Compound, System, Method, Result
Ru substituting for Ti at the (131) twin boundary in C54 TiSi2, "1.37 solute atoms per nm², with a the shortest axis and c the longest", r²SCAN, "smallest distance between an ruthenium atom and any silicon atom 2.43 Å; Bader charge of the Ru solute -0.89 e; segregation-induced normal expansion of the grain boundary, relative to the undecorated boundary 0.04 Å"
"Ru occupying Mo sites at a symmetric tilt boundary in C11b MoSi2 (boundary plane (112), tilt axis [1-10])", boundary loaded with 4.89 solute atoms per nm², r²SCAN, "smallest distance between an ruthenium atom and any silicon atom 2.46 Å; smallest distance between an ruthenium atom and any molybdenum atom 3.06 Å; Bader charge of the Ru solute -0.72 e; segregation-induced normal expansion of the grain boundary, relative to the undecorated boundary 0.00 Å"